When the reaction OH* + AcOH → OAc* + H2O (AcOH = acetic acid) on amorphous SiO2 with 4.1 OH/nm² (1.45 nm² surface unit cell) is calculated with r2SCAN+rVV10 (remark: one patch of a glass that a learned potential made; the slab has a lower form), the H–O separation at the saddle point for the bond that forms is 1.22 Å, the Si–O separation at the saddle point for the bond that forms is 1.84 Å, the d_TS(O–H) of the bond cleaved in the reaction is 1.17 Å, the d_TS(Si–O) of the bond cleaved in the reaction is 1.78 Å, the lower limit of the transition-state imaginary frequency is 210 1/cm and the ZPE contribution to the energy of the transition state measured from the separated reactants is -0.03 eV. We ran r²SCAN on an O atom (bonded to 2 In, 1 Ga and 1 Zn; 3.56 Å from the defect) at an O vacancy (charge 0; the missing O was bonded to 1 In and 2 Ga; nearest metals Ga at 1.4 Å, Ga at 1.5 Å, In at 2.3 Å, In at 3.3 Å and In at 3.7 Å) in InGaZnO4 (amorphous, quench rate = 270 K/ps) (remark: not checked against measurements; a learned potential made the glass; includes a lasting rearrangement of the glass; with the core hole its sign may differ) and found that its O 1s binding energy shift in the initial-state approximation, relative to the O mean in the pristine film is -0.01 eV and its initial-state oxygen 1s core-electron binding energy minus that of the same atom without the defect is -0.08 eV. We ran PBE0-D3(BJ) on r2SCAN+rVV10 geometries on one N2 molecule in OSG (SiCOH) with one methyl group per Si atom (modeled as Si22C22O33H66) (one amorphous cell, at the diffusion path's bottleneck, nearest atom 1.95 Å from its center in the gas-free matrix, minimum penetrant–matrix distance N–H 2.54 Å) (remark: not checked against measurements; the glass is a bond-switching model; the top is approximate, as no saddle converged) and found that its E_a for permeation (highest transition state on the easiest route through the glass vs. the free gas) is 0.09 eV and its diffusion activation energy E_D (maximum along the most favourable pathway through the glass, measured from the most stable site) is 0.28 eV. When the gas-phase DEA channel Zn(OH)2 + e⁻ → Zn(OH)⁻ + OH is calculated with CCSD(T)//ωB97X-D3(BJ) (remark: not checked against measurements), the 0 K thermochemical threshold energy is 2.78 eV. We ran r2SCAN+rVV10 on one CO2 molecule in hydrogenated amorphous SiCN with 39 atomic percent hydrogen (simulated as Si36N22C28H54) (at rest in the deepest energy well of a single cell, centered 2.84 Å from the closest atom of the undisturbed matrix, with a closest contact of 2.66 Å between O and H) (remark: the glass is a bond-switching model; for the intact gas, which may also react with the glass) and found that its net AIM charge on the molecule is -0.03 e, its longest intramolecular bond length is 1.170 Å, its Δr_max of the host atoms is 0.08 Å and its ΔE_strain of the amorphous host is 0.00 eV. We ran r2SCAN+rVV10 on substitutional Ag on the In site (Ag_In) in zinc blende indium monoarsenide and found that its QTAIM charge of the Ag atom with the defect in the -1 charge state is 0.10 e. When cubic rocksalt (B1) GaN with 41.7% lutetium substitution on the cation sublattice (fully relaxed, single Ga28Lu20N48 SQS) is calculated with LDA (remark: not checked against measurements), the a-axis lattice parameter is 4.455 Å. We ran RPBE//rev-vdW-DF2 on the (111) facet of trimolybdenum silicide (Pm-3n) (outer planes as cut: Si/Mo3/Si/Mo3 at depths of 0.0/0.7/1.4/2.1 Å) (remark: not checked against measurements) and found that its surface formation energy (at mid-range chemical potentials) is 2.51 J/m^2. We ran rev-vdW-DF2 on r2SCAN+rVV10 geometries on the reaction Si-Si + HF → Si-F + H-Si of one molecule with one Si-Si bond in a-SiC:H with 42 at.% H (modeled as Si40C44H60) (attack at Si bearing 3 C and 1 Si, leaving Si bearing 3 C and 1 Si at 96°, 101° and 118° to the reacting bond, one 2.4 Å bond chosen for low transition-state energy) (remark: barely checked against measurements; the glass is a bond-switching model; other bonds change too; probably about 0.2 eV too low, to judge by coupled cluster on molecules) and found that its energy of the activated complex relative to the free gas and the bare glass is 0.70 eV and its E_TS − E(lowest state of the molecule beside the bond) is 1.06 eV. When the fourth transition state in the aqueous cleavage of the Si-O bond of SiF3-OGe(OH)3 (a cluster model of SiGe's oxide) by HF with H3O⁺ (3 further explicit waters, etchant at 1 mol/L, its parts already together, associative path; at this point: Si-O breaks) is calculated with B3LYP-D4/C-PCM, the Si-O bond distance (bond to the leaving group) is 3.004 Å and the absolute value of the imaginary frequency is 63 1/cm. When the gas-phase dissociation RuF3Cl⁻ → RuF2Cl + F⁻ is calculated with ωB97M-V//ωB97X-D3(BJ) (remark: not checked against measurements), the dissociation energy D_0 is 4.31 eV. We ran HSE06 on antisite N on the O sublattice (N_O) in sinoite (disilicon dinitride oxide) (charge +1, spin 1, about Cs symmetry, nucleus: N with 3 Si at 1.70 to 1.74 Å, 2.71 Å from the atom with the most spin, mean of 2 alike) (remark: HSE06, which gave the structure, may spread the hole too far) and found that its smallest-magnitude principal value of the ¹⁴N hyperfine tensor is 1.16 MHz, its ¹⁴N HFC principal value A_ii (second largest in magnitude) is 1.39 MHz, its largest-magnitude principal component of the nitrogen-14 hyperfine interaction is 7.72 MHz and its part of the ¹⁴N hyperfine constant a_iso due to core-electron spin polarization is -2.08 MHz. We ran PBEsol on S segregant at the Al-terminated Rh(111)/α-Al2O3(0001) coincidence interface (solute coverage 1 atom per 0.75 nm², 3:1 coincidence cell, 30° rotation, Al2O3 strained -2.2% and -2.2%) (remark: not checked against measurements; an idealized interface, with no sites tried inside the Al2O3; the cell's two interfaces act on each other across the thin layer) and found that its E_seg at the most favorable segregation site, relative to a substitutional site in bulk Rh (negative if bound) is -1.26 eV. When SiClN(CH3)2(ads) → N(CH3)2(ads) + SiCl(ads) on PtSi(011) with Si termination, axes b < a < c is calculated with rev-vdW-DF2 (remark: this method missed its lab check), the reaction barrier measured from the adsorbed reactant is 0.55 eV. When gaseous RuBr4⁺ (doublet, cation of: ruthenium tetrabromide) is calculated with ωB97X-D3(BJ), the net Hirshfeld charge on the Ru atom is 0.49 e, the Hirshfeld charge q(Br) per atom is 0.13 e, the Hirshfeld spin on Ru is 0.59 and the Hirshfeld atomic spin population of each Br is 0.10. When a Cl atom (bonded to Al of the surface) of the adsorbed product of the step SiMe3Cl → SiMe3* + Cl* on clean α-Al2O3(0001) surface (0.73 nm⁻² coverage) is calculated with r2SCAN+rVV10 (remark: the product may have lower forms), the interatomic distance of the Cl-Al bond (adsorbate to substrate) is 2.15 Å and the height h above the top non-H atom of the adsorbate-free slab is 2.6 Å. When an O atom (neighbours Ga at 1.88 Å (which has 4 O), Zn at 2.06 Å (4 O), In at 2.15 Å (6 O), In at 2.44 Å (6 O)) in amorphous In-Ga-Zn oxide (In:Ga:Zn = 1:1:2) (defect-free, quenched sample 5) is calculated with LAK ΔSCF on r2SCAN geometries (remark: not checked against measurements; a learned potential made the glass), the O 1s chemical shift in binding energy, referenced to the average of all O sites in the defect-free film is 0.13 eV. When substitutional Si on the O site (Si_O) in ordered PbZr0.5Ti0.5O3 (R3m) (site 9b, coordination 1 Ti + 1 Zr, d_avg = 2.05 Å) is calculated with HSE06, the nearest-neighbour Si–O distance, charge state +4 is 1.68 Å, the displacement of Si from the lattice site in charge state +4 is 1.97 Å, the nearest-neighbour Si–O distance, charge state +2 is 1.68 Å, the displacement of Si from the lattice site in charge state +2 is 1.36 Å, the nearest-neighbour Si–Ti distance, charge state -2 is 2.35 Å and the displacement of Si from the lattice site in charge state -2 is 0.29 Å. When the gas-phase dissociative ionization e⁻ + SnH2(thf) → SnH(thf) + H⁺ + 2 e⁻ (thf: tetrahydrofuran) is calculated with CCSD(T)//ωB97X-D3(BJ) (remark: not checked against measurements), the 0 K thermochemical threshold energy is 16.37 eV. When an unsupported (0001) film with a thickness of 1.07 nm, made of elemental ruthenium (P63/mmc) (5 ML, T = 300 K, I ∥ [11-20]) is calculated with RPBE on rescaled r2SCAN geometries (remark: not checked against measurements), the ballistic conductance per unit width is 24.2 G₀/nm, the ballistic electrical conductance divided by cross-section area is 1.74 ×10¹⁵ S/m², the conductance per unit cross section relative to bulk in the ballistic limit is 1.21 and the relative conductivity σ/σ_bulk (constant-τ approximation, same τ for both) is 1.02. When the reaction N-H* + SiMe2(NMe2)2 → N-SiMe2(NMe2)* + HNMe2 (SiMe2(NMe2)2 = bis(dimethylamino)dimethylsilane) on AlN(0001) with three NH2 and one NH3 per four surface Al atoms (1.00 nm² slab cell, gas phase at 10 Pa) is calculated with transition-state theory on r2SCAN+rVV10 (remark: this method missed its lab check on sticking probabilities; the polar slab has an unscreened field), the activation energy for reaction out of the adsorbed state from the Arrhenius equation at 250 °C is 2.52 eV, the log10 of the prefactor of the reaction from the adsorbed state in s⁻¹ at 250 °C is 8.9, the log10 of the forward rate constant from the adsorbed state (s⁻¹) at 250 °C is -15.4 and the decadic logarithm of the reaction probability per incident molecule at 250 °C is -28.2. We ran B2GP-PLYP-D3(BJ)//ωB97X-D3(BJ) on the gas-phase dissociative electron attachment e⁻ + SiMe2(SH) → SiMe(SH)⁻ + CH3 (remark: not checked against measurements) and found that its 0 K thermochemical threshold energy is 1.69 eV. We ran r²SCAN on substitutional N on the P site (N_P) in zinc blende indium monophosphide (lowest-energy configuration for each charge state) and found that its Ω_rel at q = 0 is -25.2 Å³, its dE_f/dε for biaxial strain in the (001) plane, tension positive, q = 0 is 97 meV/% and its formation energy change per unit tensile strain under [110] uniaxial stress, defect charge 0 is 48 meV/%. When the gas-phase dissociative electron attachment e⁻ + GaMe(NMe2) → Ga(NMe2) + CH3⁻ is calculated with B2GP-PLYP-D3(BJ)//ωB97X-D3(BJ) (remark: not checked against measurements), the 0 K thermochemical threshold energy is 1.11 eV.